MFM capacitor at V = 0 (film: Pca21 Hf$_{0.5}$Zr$_{0.5}$O$_2$ (001), both electrodes: IrO$_2$ (100) with O termination), 8 cation planes thick, ordered alloy, rutile IrO2 strained to fit the film, abrupt single-domain model, polarization counted from cubic fluorite, with 1/2 O removed for each outermost cation at its top interface / RPBE on r2SCAN+rVV10 geometries (remark: not checked against measurements; an electrode reconstructed; such voltages were far off in lab checks, mostly with the wrong sign) / built-in voltage V$_{bi}$ (top minus bottom electron barrier, D = 0) -0.71 V
short-circuited W(110)/Hf$_{0.5}$Zr$_{0.5}$O$_2$(001)/W(110) capacitor with a polar Pca2_1 film, 8 cation planes thick, ordered alloy, bcc W strained to fit the film, abrupt single-domain model, polarization counted from cubic fluorite, with 1/2 O removed and 1/2 N added for each outermost cation at its top interface / LDA on r2SCAN+rVV10 geometries (remark: not checked against measurements; such voltages were far off in lab checks, mostly with the wrong sign) / built-in voltage V$_{bi}$ (top minus bottom electron barrier, D = 0) -0.29 V
wurtzite-phase AlN(0001) layer between two platinum (111) contacts held at the same potential, 8 cation planes thick, fcc Pt strained to fit the film, abrupt single-domain model, with 1 N removed and 1 O added for each outermost cation at its top interface / r2SCAN+rVV10 (remark: not checked against measurements; an electrode reconstructed; such voltages were far off in lab checks, mostly with the wrong sign) / built-in voltage V$_{bi}$ (top minus bottom electron barrier, D = 0) -1.74 V
MFM capacitor at V = 0 (film: Pca21 Hf$_{0.5}$Zr$_{0.5}$O$_2$ (001), both electrodes: TaN (111) with Ta termination), 8 cation planes thick, ordered alloy, rock-salt TaN strained to fit the film, abrupt single-domain model, polarization counted from cubic fluorite, with 1/2 N added for each outermost cation at its top interface / RPBE on r2SCAN+rVV10 geometries (remark: not checked against measurements; an electrode reconstructed; such voltages were far off in lab checks, mostly with the wrong sign) / built-in voltage V$_{bi}$ (top minus bottom electron barrier, D = 0) -0.41 V
short-circuited Mo(110)/ZrO$_2$(001)/Mo(110) capacitor with a polar Pca2_1 film, 8 cation planes thick, bcc Mo strained to fit the film, abrupt single-domain model, polarization counted from cubic fluorite, with 1 O added for each outermost cation at its top interface / TASK on r2SCAN+rVV10 geometries (remark: not checked against measurements; such voltages were far off in lab checks, mostly with the wrong sign) / built-in voltage V$_{bi}$ (top minus bottom electron barrier, D = 0) 0.23 V
short-circuited Mo(110)/Hf$_{0.5}$Zr$_{0.5}$O$_2$(001)/Mo(110) capacitor with a polar Pca2_1 film, bcc Mo strained to fit an ordered-alloy film of 8 cation layers, sharp interfaces, single domain, P defined relative to cubic fluorite, additional H incorporated at the top-electrode interface (1/2 per outermost cation) / LDA on r2SCAN+rVV10 geometries (remark: not checked against measurements; such voltages were far off in lab checks, mostly with the wrong sign) / built-in voltage V$_{bi}$ (top minus bottom electron barrier, D = 0) 0.15 V
MFM capacitor at V = 0 (film: Pca21 HfO$_2$ (001), both electrodes: TiN (111) with Ti termination), 8 cation planes thick, rock-salt TiN strained to fit the film, abrupt single-domain model, polarization counted from cubic fluorite, with 1 O removed for each outermost cation at its top interface / PBEsol on r2SCAN+rVV10 geometries (remark: not checked against measurements; electrons in the film probably pin an interface's barrier; such voltages were far off in lab checks, mostly with the wrong sign) / built-in voltage V$_{bi}$ (top minus bottom electron barrier, D = 0) -0.30 V
shorted capacitor of polar (Pca21) Hf0.5Zr0.5O2 (001) on Ti-ended TiN(111) and under Mo(110), 8 cation planes thick, ordered alloy, rock-salt TiN and bcc Mo strained to fit the film, abrupt single-domain model, polarization counted from cubic fluorite / TASK on r2SCAN+rVV10 geometries (remark: not checked against measurements; such voltages were far off in lab checks, mostly with the wrong sign) / built-in voltage V$_{bi}$ (top minus bottom electron barrier, D = 0) 1.01 V
wurtzite-phase Al$_{0.67}$Sc$_{0.33}$N(0001) layer between two molybdenum (110) contacts held at the same potential, 8 cation planes thick, ordered alloy with zigzag chains of the rarer cation, bcc Mo strained to fit the film, abrupt single-domain model, with Al in place of all the outermost cations at its top interface / TASK on r2SCAN+rVV10 geometries (remark: not checked against measurements; such voltages were far off in lab checks, mostly with the wrong sign) / built-in voltage V$_{bi}$ (top minus bottom electron barrier, D = 0) 0.01 V
MFM capacitor at V = 0 (film: Pca21 Hf$_{0.5}$Zr$_{0.5}$O$_2$ (001), both electrodes: TiN (111) with Ti termination), 8 cation planes thick, ordered alloy, rock-salt TiN strained to fit the film, abrupt single-domain model, polarization counted from cubic fluorite, with Nb in place of the metal of the electrode's first plane at its top interface / RPBE on r2SCAN+rVV10 geometries (remark: not checked against measurements; such voltages were far off in lab checks, mostly with the wrong sign) / built-in voltage V$_{bi}$ (top minus bottom electron barrier, D = 0) 0.65 V
T-phase (P4mm) PbZr$_{0.5}$Ti$_{0.5}$O$_3$ (001) layer between two grounded Rh (001) contacts, 16 cation planes thick, ending in (Zr,Ti)O2 below and PbO above, ordered alloy, fcc Rh strained to fit the film, single domain / r2SCAN+rVV10 (remark: not checked against measurements; the electrode is strained by up to 6.0%; an interface reacted; such voltages were far off in lab checks, mostly with the wrong sign) / built-in voltage V$_{bi}$ (top minus bottom electron barrier, D = 0) 0.08 V
a shorted capacitor of polar (Pca21) ZrO2 (001) between W(110) electrodes, 8 cation planes thick, bcc W strained to fit the film, abrupt single-domain model, polarization counted from cubic fluorite, with 1/2 O added and 1/2 H added for each outermost cation at its top interface / r2SCAN+rVV10 (remark: not checked against measurements; such voltages were far off in lab checks, mostly with the wrong sign) / built-in voltage V$_{bi}$ (top minus bottom electron barrier, D = 0) -0.33 V